[DFT (PBEsol)] nickel silicide NiSi, (001)-cut slab, ca. 11 Å thick, outermost nickel exchanged for platinum: mean distance to the nearest neighbour = 2.279 Å, height between the outermost atoms = 10.23 Å, distance from a replaced site to the nearest atom of the rest of the film = 2.386 Å
[DFT (PBE)] BaCuFSb (P4/nmm, No. 129), (100) slab, film thickness 9.0 Å: surface energy = 0.45 J/m2
[PW91] 2H-S2Ta, nanosheet, 1-layer (remark: doubtful: it includes the strain energy of another functional's geometry): formation energy = -1.08 eV/atom
[DFT (PBE)] sodium tantalum niobium oxide Na2TaNbO6 (P4/m, No. 83) (remark: doubtful): electron effective mass = 0.43 m_e
[DFT (LDA)] SnS (Pnma), (110) surface, 3.8 Å film (remark: doubtful: it includes the strain energy of another functional's geometry): surface energy = 0.40 J/m2
[DFT (PBE)] yttrium nickel phosphide YNi2P2 (I4/mmm, No. 139), (100) slab, film thickness 5.7 Å: density of states within about 0.2 eV of the Fermi level = 0.577 states/eV per atom
[DFT (PBEsol)] zinc blende GeSi, neutral Ge-on-Si antisite defect, supercell size: 32 atoms, chemical potential limit: Ge-rich: formation energy = 0.01 eV
[PET-OMat-S (machine-learned potential)] Ti6CN5 (P2/m), Pb substituting for Ti (site 2 of 4), 1 in 12: substitution energy = 8.83 eV
[DFT (PBE)] Al2AsSb (P3m1, No. 156): volume = 26.9 Å³/atom
[DFT (PBE)] cadmium selenide CdSe, (110)-cut slab, ca. 9 Å thick, outermost selenium exchanged for sulfur: mean distance to the nearest neighbour = 2.549 Å, height between the outermost atoms = 6.601 Å, distance from a replaced site to the nearest atom of the rest of the film = 2.515 Å
[DFT (PBEsol)] O3-CrKS2, (11-20) slab, film thickness 5.4 Å: work function = 3.17 eV
[DFT (PBE)] Hf2Ni2Al intermetallic (P4/mbm, No. 127), (100) slab, film thickness 3.5 Å: work function = 3.70 eV